PBE gives PbTiO₃ (space group No. 160) a lowest optical phonon at the zone centre (negative if imaginary) of 64.50 cm⁻¹.
LDA gives NbNiAl₂ (space group No. 119) a lowest optical phonon at the zone centre (negative if imaginary) of 132.6 cm⁻¹.
PBEsol predicts that MnCoS (space group No. 216) has a lowest optical phonon at the zone centre (negative if imaginary) of 220.4 cm⁻¹.
MACE-MPA-0 (machine-learned potential) predicts that Mg₂CdPb (space group No. 25) has a lowest optical phonon at the zone centre (negative if imaginary) of 42.31 cm⁻¹.
LDA gives CoAl₃ (space group No. 123) ((001) in-plane biaxial strain of +2.4%, no out-of-plane cell relaxation) a lowest optical phonon at the zone centre (negative if imaginary) of 76.84 cm⁻¹.
PBEsol predicts that GeSnO₄ (space group No. 65) (ε_[010] = +3%, uniaxial) has a lowest optical phonon at the zone centre (negative if imaginary) of 120.3 cm⁻¹.
MACE-MPA-0 (machine-learned potential) predicts that BaSnZr₂O₆ (space group No. 121) has a lowest optical phonon at the zone centre (negative if imaginary) of -103.4 cm⁻¹.
PBE predicts that CoSn₂ (space group No. 140) has a lowest optical phonon at the zone centre (negative if imaginary) of 91.91 cm⁻¹.
PBEsol predicts that WN (space group P63mc) (-1.2% biaxial strain in the (0001) plane) has a lowest optical phonon at the zone centre (negative if imaginary) of 78.02 cm⁻¹.
PBEsol predicts that Ge3Si (space group P-4m2) (+2% uniaxial strain along [001], other dimensions held) has a lowest optical phonon at the zone centre (negative if imaginary) of 84.57 cm⁻¹.
PBEsol predicts that GeSi₅N₈ (space group No. 82) (ε_biax = +1.5% in the (100) plane) has a lowest optical phonon at the zone centre (negative if imaginary) of 219.7 cm⁻¹, a mean electronic relative permittivity of 4.948 and a long-wavelength refractive index (mean over directions) of 2.224.
PBEsol predicts that HfTaN₂ (space group No. 187) (at a pressure of 8 GPa) has a lowest optical phonon at the zone centre (negative if imaginary) of 125.5 cm⁻¹.
LDA gives WMoS₂Te₂ (space group No. 187) a lowest optical phonon at the zone centre (negative if imaginary) of 29.70 cm⁻¹.
PET-OMat-S (machine-learned potential) gives LuGaPAs (space group No. 25) a lowest optical phonon at the zone centre (negative if imaginary) of 56.20 cm⁻¹.
PBE+D3(BJ) predicts that InTe (space group No. 194) (lattice parameters set to InSe values) has a lowest optical phonon at the zone centre (negative if imaginary) of 18.23 cm⁻¹.
CHGNet 0.3.0 (machine-learned potential) predicts that Hf₂Ag (space group No. 139) ((001) in-plane biaxial strain of +3%, no out-of-plane cell relaxation) (remark: doubtful: it relaxed to a cell whose proportions differ from the given one's by over 8%) has a lowest optical phonon at the zone centre (negative if imaginary) of 57.05 cm⁻¹.